r²SCAN gives an In atom (with a share of the trapped electrons; neighbours O at 2.08, 2.09 and 2.13 Å; nearest metal In at 2.81 Å; 4.34 Å from the defect) at interstitial H (charge -1; as a hydroxyl; nearest metals Zn at 2.3 Å, In at 2.5 Å, In at 2.6 Å, In at 3.0 Å and Ga at 3.5 Å) in amorphous InGaZnO₄ with a low mass density of 5.53 g cm⁻³ (remark: a learned potential made the glass; metals trap two of the electrons, and in HSE06 such forms are almost never as stable as charge +1; includes a lasting rearrangement of the glass) a change in s-orbital occupation in the atomic sphere relative to the same atom in the defect-free structure of 0.10.